MgCd₄Se₅ (I4̄, #82); r2SCAN+rVV10 with HSE06 band edges; p-type pinning energy E_pin(p) − E_VBM 0.01 eV; depth of the n-type pinning level below EC -0.67 eV
MgZn₃S₄ (I4̄2m, #121); r2SCAN with HSE06 band edges; p-type pinning energy E_pin(p) − E_VBM -0.10 eV; depth of the n-type pinning level below EC 0.12 eV
GaAlO₃ (Pna2₁, #33); r2SCAN with HSE06 band edges; p-type pinning energy E_pin(p) − E_VBM 1.41 eV; depth of the n-type pinning level below EC 0.47 eV
Sr₄BiI₅ (C2/m, #12); r2SCAN+rVV10 with HSE06 band edges; p-type pinning energy E_pin(p) − E_VBM 0.12 eV; depth of the n-type pinning level below EC -0.73 eV
schafarzikite-type MgSb₂O₄; r2SCAN with HSE06 band edges; p-type pinning energy E_pin(p) − E_VBM 1.02 eV; depth of the n-type pinning level below EC 0.10 eV
MgB₄ (Pnma, #62); r2SCAN with HSE06 band edges; p-type pinning energy E_pin(p) − E_VBM -1.95 eV; depth of the n-type pinning level below EC 0.12 eV
Bi₄Ta₂O₁₁ (P1̄, #2); r2SCAN with HSE06 band edges; p-type pinning energy E_pin(p) − E_VBM 1.18 eV
NbRuSb half-Heusler; r2SCAN with HSE06 band edges; p-type pinning energy E_pin(p) − E_VBM -0.03 eV; depth of the n-type pinning level below EC -0.40 eV
Hf₂N₂S (P3̄m1, #164); r2SCAN with HSE06 band edges; p-type pinning energy E_pin(p) − E_VBM 0.01 eV; depth of the n-type pinning level below EC -1.06 eV
Ca₁₁Al₁₄O₃₂ (C2, #5); r2SCAN with HSE06 band edges (remark: only lower bounds); p-type pinning energy E_pin(p) − E_VBM 2.48 eV; depth of the n-type pinning level below EC -0.97 eV
HfGe2O6 (C2/c); r2SCAN with HSE06 band edges (remark: only lower bounds); p-type pinning energy E_pin(p) − E_VBM 1.83 eV; depth of the n-type pinning level below EC 0.53 eV
CaCuP (P6₃/mmc, #194); r2SCAN with HSE06 band edges; p-type pinning energy E_pin(p) − E_VBM -1.90 eV; depth of the n-type pinning level below EC 0.04 eV